We ran r2SCAN+rVV10 on HgCN2 (space group P21/c) (-3% biaxial strain in the (010) plane) (remark: without LO-TO splitting) and found that its highest zone-center phonon is 2094 cm-1.
We ran HSE06 on ordered Hg0.5Zn0.5Te (space group I-42d, No. 122) and found that its computed smallest direct gap is 0.953 eV.
When In4AlSb4As (space group Imm2, No. 44) is calculated with SevenNet-l3i5 (machine-learned potential), the bulk modulus is 41 GPa.
When Cu5SnSb (copper tin antimonide) (space group P4/mmm, No. 123) is calculated with r2SCAN, the density is 8.473 g/cm³, the mean distance to the nearest neighbour is 2.668 Å, the lattice constant a is 3.826 Å, the lattice constant c is 7.474 Å and the mean distance from the Cu site to its first shell of neighbours is 2.691 Å.